First-principles data

orthorhombic ordered In0.2Al0.8As0.6Sb0.4 (Imm2, #44), (010) surface plane, 6.3 Å film; HSE12s; EA: 4.8 eV
orthorhombic Ag2BiSbSe4 (Imma, #74), (110) surface plane, 5.7 Å film; HSE06 hybrid DFT; EA: 3.3 eV